DFT results

1. AlCsO4Ti (Imm2, orthorhombic): r²SCAN density ρ 3.50 g/cm³, E_hull (compound itself excluded from the hull) 13 meV/atom, cohesive energy (E_coh) 5.96 eV per atom
2. Hg3S2Se (Fdd2, orthorhombic): r2SCAN+rVV10 density ρ 7.73 g/cm³, E_hull (compound itself excluded from the hull) 39 meV/atom, cohesive energy (E_coh) 2.05 eV per atom
3. Fe4RhSi (P4/mmm, tetragonal): r²SCAN density ρ 8.26 g/cm³, E_hull (compound itself excluded from the hull) 121 meV/atom, cohesive energy (E_coh) 4.98 eV per atom, electronic density of states at the Fermi level N(EF) 0.43 per eV per atom
4. SrSn2O3 (P21/c): r2SCAN+rVV10 density ρ 5.22 g/cm³, E_hull (compound itself excluded from the hull) 110 meV/atom, cohesive energy (E_coh) 4.90 eV per atom
5. Mg2SiSe4 (Pnma): r²SCAN density ρ 3.97 g/cm³, E_hull (compound itself excluded from the hull) -18 meV/atom, cohesive energy (E_coh) 3.69 eV per atom
6. CrO5V (P4/n, tetragonal): r2SCAN+U+rVV10 density ρ 3.72 g/cm³, E_hull (compound itself excluded from the hull) 83 meV/atom
7. Hg2GeSe4 (I-4): r2SCAN+rVV10 density ρ 7.09 g/cm³, E_hull (compound itself excluded from the hull) -15 meV/atom, cohesive energy (E_coh) 2.61 eV per atom [experimental value: density = 7.09 g/cm³ (tetragonal, low-temperature modification, direct experimental density, not X-ray)]
8. Dy3Ga4 (Immm, orthorhombic): r²SCAN density ρ 8.12 g/cm³, E_hull (compound itself excluded from the hull) 2 meV/atom, electronic density of states at the Fermi level N(EF) 0.45 per eV per atom
9. HgN2W (P63/mmc, hexagonal): r²SCAN density ρ 13.52 g/cm³, E_hull (compound itself excluded from the hull) 217 meV/atom, cohesive energy (E_coh) 4.64 eV per atom, electronic density of states at the Fermi level N(EF) 0.15 per eV per atom
10. ordered GaSb0.75As0.25 (R3m, rhombohedral): r2SCAN+rVV10 density ρ 5.54 g/cm³, E_hull (compound itself excluded from the hull) 27 meV/atom, cohesive energy (E_coh) 3.18 eV per atom, electronic density of states at the Fermi level N(EF) 0.01 per eV per atom
11. CoF5Tl2 (P4/mmm, tetragonal): r²SCAN density ρ 6.45 g/cm³, E_hull (compound itself excluded from the hull) 35 meV/atom
12. MgPd3As (C2/m): r2SCAN+rVV10 density ρ 9.02 g/cm³, E_hull (compound itself excluded from the hull) 27 meV/atom, cohesive energy (E_coh) 4.18 eV per atom, electronic density of states at the Fermi level N(EF) 0.37 per eV per atom